DFT results

r²SCAN predicts that As₂Co₂Y (I4/mmm) has a longitudinal speed of sound in a polycrystal of 5.476 km/s, a transverse speed of sound in a polycrystal of 3.089 km/s and an elastic Debye temperature of 408.6 K.

MACE-MPA-0 (machine-learned potential) predicts that Co₄N (Pm-3m) has a longitudinal speed of sound in a polycrystal of 6.553 km/s, a transverse speed of sound in a polycrystal of 3.604 km/s and an elastic Debye temperature of 553.8 K.

SevenNet-l3i5 (machine-learned potential) predicts that AgScZn₂ (Fm-3m) has a longitudinal speed of sound in a polycrystal of 3.905 km/s, a transverse speed of sound in a polycrystal of 1.539 km/s and an elastic Debye temperature of 201.9 K.

PET-OMAD-S (machine-learned potential) predicts that Sr2GePtO6 (Fm-3m) has a longitudinal speed of sound in a polycrystal of 6.106 km/s, a transverse speed of sound in a polycrystal of 3.475 km/s and an elastic Debye temperature of 506.1 K.